(0001) surface of rhenium carrying 1.0 Cl per nm² on the terrace, etch step *Re + *Cl → ReCl(g) (the Re is an adatom, and takes Cl from the terrace), periodic surface cell, 1.05 nm² in area by rev-vdW-DF2//r2SCAN+rVV10 (remark: not checked against measurements; the open-shell product is less sure) -> net reaction energy after product desorption 7.04 eV, desorption energy of the volatile product 7.29 eV
TaCl₂(a) + H(a) → TaCl(a) + HCl(a) on Al₃Ta(110) (Al-terminated) by optB88-vdW//rev-vdW-DF2 (remark: this method puts whole depositions too far uphill) -> surface reaction energy ΔE, each adsorbate in its own cell 1.73 eV